Computed values

ScFe6Si6 (space group P6/mmm); r²SCAN; average imaginary part of the interband relative permittivity (800–2500 nm) 35